{"compound": "ordered CrI0.5Cl2.5", "system": "sheet", "method": "DFT-PBE", "remark": "doubtful", "EA [eV]": 5.06}
{"compound": "cubic AlP(1 1 0)", "system": "11.7 Å film", "method": "DFT-PBE", "EA [eV]": 4.43}
{"compound": "K2PtC2(11-20)", "space_group": "#164", "system": "7.6 Å film", "method": "vdW-DF-C09", "EA [eV]": 2.02}
{"compound": "alpha-TeO2", "space_group": "P41212", "system": "(001) surface, 9.3 Å film", "method": "DFT-PBE", "EA [eV]": 2.42}
{"compound": "Cu2WS2Se2", "space_group": "#35", "system": "sheet, 2 layers", "method": "optB88-vdW", "remark": "doubtful", "EA [eV]": 4.44}
{"compound": "HfSe2", "system": "sheet", "method": "DFT-PBEsol", "EA [eV]": 5.00}
{"compound": "CsPbBr3(1 0 0)", "space_group": "#140", "system": "12.5 Å film", "method": "DFT (LDA)", "EA [eV]": 4.11}
{"compound": "InTe", "system": "sheet", "method": "DFT-PBE", "EA [eV]": 3.91}